First-principles data

compound & symmetry & theory & remark & net magnetization [μB per atom] \\
\hline
SNAS (Sr3Al3NbSi2O14) & - & HSE06 hybrid DFT & - & 0.00 \\
CaPdBi & Pnma & r2SCAN meta-GGA & - & 0.00 \\
Tl2MoOF5 & I4mm & HSE06+D3 & the magnetic order is undecided & 0.11 \\
Mg2Zn11 & Pm-3 & r2SCAN meta-GGA & - & 0.00 \\